Ta3Pd intermetallic (No. 65), (010)-oriented surface, 11.0 Å film
functional: DFT (PBEsol)
DOS near E_F (about ±0.2 eV): 0.974 states/eV per atom

HfZrNb2N4 (P-1), O substituting for N (next to 1 Hf, 3 Nb and 2 Zr), 1 in 16
functional: DFT (PBEsol)
DOS near E_F (about ±0.4 eV): 0.297 states/eV per atom

ordered Hf0.5Ti0.5Se1.5Te0.5 (No. 11), neutral Te_Hf center, 24-atom cell, from the pure elements
functional: HSE06+D3(BJ)
remark: doubtful: it includes the strain energy of another functional's geometry
defect formation energy: 4.5 eV

ordered W1.5Mo1.5Al (10-10) surface (No. 155), 10.1 Å film
functional: optPBE-vdW
remark: doubtful: it includes the strain energy of another functional's geometry
surface formation energy: 3.0 J/m2

FeGa4Al intermetallic (No. 140), Cd_Al center, 1 in 4
functional: PBEsol+DMFT
maximum dynamically screened moment of a d shell in the paramagnetic state: 0.677 μ_B
maximum equal-time d-shell moment: 1.798 μ_B

zirconium oxide (Zr3O2) (No. 167), (10-11)-oriented surface, 13.8 Å film
functional: r2SCAN+D3(BJ)
DOS near E_F (about ±0.2 eV): 0.439 states/eV per atom

V2AgO6 (P-1), (110) surface, 9.9 Å film
functional: DFT (r2SCAN)
net magnetic moment μ: 0.1 μB per atom

B3NPAs (Cm)
functional: DFT (r2SCAN)
shortest interatomic distance: 1.562 Å

L12 TaCo3 (No. 221), Ca_Ta center, 1 in 8
functional: SevenNet-l3i5 (machine-learned potential)
substitution energy: 2.1 eV

zirconium lead phosphide (Zr5Pb3P) (No. 193), S_P center, 1 in 4
functional: DFT (r2SCAN)
DOS near E_F (about ±0.4 eV): 0.502 states/eV per atom

Ni4Au2Sn7 intermetallic (No. 12), (100)-oriented surface, 6.6 Å film
functional: WC
remark: doubtful: it includes the strain energy of another functional's geometry
surface formation energy: 1.1 J/m2

FePt2Au (P4/mmm)
functional: r2SCAN+SOC
DOS near E_F (about ±0.2 eV): 0.616 states/eV per atom
highest spin moment of any atom: 3.275 μ_B
maximum magnitude of the site-projected orbital moment: 0.058 μ_B